Bi2CaTe4 (R-3m)
functional: Boltzmann equation in r2SCAN+rVV10
share of the lattice thermal conductivity that is tunnelling between modes at 300 K by the Boltzmann equation in r2SCAN: 4.60 %
lattice thermal conductivity in its worst direction at 300 K by the Boltzmann equation in r2SCAN: 0.84 W/(m K)
mean width of the phonons, as a share of their frequency, at 300 K by the Boltzmann equation in r2SCAN: 1.60 %
mean lattice thermal conductivity at 300 K by the Boltzmann equation in r2SCAN: 2.13 W/(m K)

SrCaLaBiO6 (Pc)
functional: Boltzmann equation in r2SCAN+rVV10
share of the lattice thermal conductivity that is tunnelling between modes at 300 K by the Boltzmann equation in r2SCAN: 13.75 %
ratio of the lattice thermal conductivity in r2SCAN with dispersion forces at 300 K in the best direction to that in the worst: 1.09
lattice thermal conductivity in r2SCAN with dispersion forces at 300 K in the worst direction: 2.59 W/(m K)
mean width of the phonons, as a share of their frequency, in r2SCAN with dispersion forces at 300 K: 3.2 %
mean lattice thermal conductivity at 300 K by the Boltzmann equation in r2SCAN: 2.69 W/(m K)

AgGaTe3Zn (Cm)
functional: Boltzmann equation in r2SCAN+rVV10
share of the lattice thermal conductivity that is tunnelling between modes at 300 K by the Boltzmann equation in r2SCAN: 2.15 %
ratio of the best direction's lattice thermal conductivity to the worst's at 300 K by the Boltzmann equation in r2SCAN: 1.36
lattice thermal conductivity in its worst direction at 300 K by the Boltzmann equation in r2SCAN: 2.55 W/(m K)
mean width of the phonons, as a share of their frequency, at 300 K by the Boltzmann equation in r2SCAN: 2.18 %
mean lattice thermal conductivity at 300 K by the Boltzmann equation in r2SCAN: 2.94 W/(m K)

AlCu2InS3Se (P1)
functional: Boltzmann equation in r2SCAN
share of the lattice thermal conductivity that is tunnelling between modes at 300 K by the Boltzmann equation in r2SCAN: 2.00 %
ratio of the lattice thermal conductivity in r2SCAN at 300 K in the best direction to that in the worst: 1.11
lattice thermal conductivity in r2SCAN at 300 K in the worst direction: 5.38 W/(m K)
mean width of the phonons, as a share of their frequency, in r2SCAN at 300 K: 3.4 %
mean lattice thermal conductivity at 300 K by the Boltzmann equation in r2SCAN: 5.64 W/(m K)

delafossite CuInO2
functional: Boltzmann equation in r2SCAN
share of the lattice thermal conductivity that is tunnelling between modes at 300 K by the Boltzmann equation in r2SCAN: 0.37 %
ratio of the best direction's lattice thermal conductivity to the worst's at 300 K by the Boltzmann equation in r2SCAN: 1.41
lattice thermal conductivity in its worst direction at 300 K by the Boltzmann equation in r2SCAN: 26.68 W/(m K)
mean width of the phonons, as a share of their frequency, at 300 K by the Boltzmann equation in r2SCAN: 1.11 %
mean lattice thermal conductivity at 300 K by the Boltzmann equation in r2SCAN: 30.31 W/(m K)
mean lattice thermal conductivity in r2SCAN at 300 K in grains of 20 nm: 7.01 W/(m K)

GaKSb4 (Pnma)
functional: Boltzmann equation in r2SCAN+rVV10
share of the lattice thermal conductivity that is tunnelling between modes at 300 K by the Boltzmann equation in r2SCAN: 4.58 %
ratio of the best direction's lattice thermal conductivity to the worst's at 300 K by the Boltzmann equation in r2SCAN: 4.58
lattice thermal conductivity in its worst direction at 300 K by the Boltzmann equation in r2SCAN: 0.73 W/(m K)
mean width of the phonons, as a share of their frequency, at 300 K by the Boltzmann equation in r2SCAN: 1.47 %
mean lattice thermal conductivity in r2SCAN with dispersion forces at 300 K: 1.6 W/(m K)

GaO3Sb (P21/c)
functional: Boltzmann equation in r2SCAN
share of the lattice thermal conductivity that is tunnelling between modes at 300 K by the Boltzmann equation in r2SCAN: 10.89 %
ratio of the best direction's lattice thermal conductivity to the worst's at 300 K by the Boltzmann equation in r2SCAN: 1.51
lattice thermal conductivity in its worst direction at 300 K by the Boltzmann equation in r2SCAN: 3.47 W/(m K)
mean width of the phonons, as a share of their frequency, at 300 K by the Boltzmann equation in r2SCAN: 2.45 %
mean lattice thermal conductivity in r2SCAN at 300 K: 4.53 W/(m K)

CdMgO2 (R-3m)
functional: Boltzmann equation in r2SCAN
share of the lattice thermal conductivity that is tunnelling between modes at 300 K by the Boltzmann equation in r2SCAN: 3.80 %
ratio of the best direction's lattice thermal conductivity to the worst's at 300 K by the Boltzmann equation in r2SCAN: 1.12
lattice thermal conductivity in its worst direction at 300 K by the Boltzmann equation in r2SCAN: 8.11 W/(m K)
mean width of the phonons, as a share of their frequency, at 300 K by the Boltzmann equation in r2SCAN: 2.54 %
mean lattice thermal conductivity in r2SCAN at 300 K: 8.74 W/(m K)

AgAlCdTe3 (Cm)
functional: Boltzmann equation in r2SCAN+rVV10
share of the lattice thermal conductivity that is tunnelling between modes at 300 K by the Boltzmann equation in r2SCAN: 3.58 %
ratio of the best direction's lattice thermal conductivity to the worst's at 300 K by the Boltzmann equation in r2SCAN: 1.32
lattice thermal conductivity in its worst direction at 300 K by the Boltzmann equation in r2SCAN: 1.55 W/(m K)
mean width of the phonons, as a share of their frequency, at 300 K by the Boltzmann equation in r2SCAN: 3.27 %
mean lattice thermal conductivity at 300 K by the Boltzmann equation in r2SCAN: 1.74 W/(m K)

zinc-blende GeSi (F-43m)
functional: Boltzmann equation in r2SCAN
share of the lattice thermal conductivity that is tunnelling between modes at 300 K by the Boltzmann equation in r2SCAN: 0.22 %
ratio of the best direction's lattice thermal conductivity to the worst's at 300 K by the Boltzmann equation in r2SCAN: 1.00
lattice thermal conductivity in its worst direction at 300 K by the Boltzmann equation in r2SCAN: 135.01 W/(m K)
mean width of the phonons, as a share of their frequency, at 300 K by the Boltzmann equation in r2SCAN: 0.16 %
mean lattice thermal conductivity in r2SCAN at 300 K: 135.01 W/(m K)

InO (I4/mmm)
functional: Boltzmann equation in r2SCAN
share of the lattice thermal conductivity that is tunnelling between modes at 300 K by the Boltzmann equation in r2SCAN: 1.23 %
ratio of the best direction's lattice thermal conductivity to the worst's at 300 K by the Boltzmann equation in r2SCAN: 1.24
lattice thermal conductivity in its worst direction at 300 K by the Boltzmann equation in r2SCAN: 20.37 W/(m K)
mean width of the phonons, as a share of their frequency, at 300 K by the Boltzmann equation in r2SCAN: 1.85 %
mean lattice thermal conductivity in r2SCAN at 300 K: 23.56 W/(m K)

Ca3SnTe4 (P4/mmm)
functional: Boltzmann equation in r2SCAN
share of the lattice thermal conductivity that is tunnelling between modes at 300 K by the Boltzmann equation in r2SCAN: 8.11 %
ratio of the best direction's lattice thermal conductivity to the worst's at 300 K by the Boltzmann equation in r2SCAN: 2.05
lattice thermal conductivity in r2SCAN at 300 K in the worst direction: 1.29 W/(m K)
mean width of the phonons, as a share of their frequency, at 300 K by the Boltzmann equation in r2SCAN: 3.95 %
mean lattice thermal conductivity at 300 K by the Boltzmann equation in r2SCAN: 2.20 W/(m K)